First-principles data

InPtSi in No. 129; r2SCAN-L; DOS within ~0.4 eV of E_F 0.336 states/eV per atom
ordered Sc0.5Al0.25Ga0.25N in No. 6, superlattice, 1/1 stacking; GGA-PBEsol (remark: doubtful); hole effective mass m_h* harmonically averaged over directions 1.424 m_e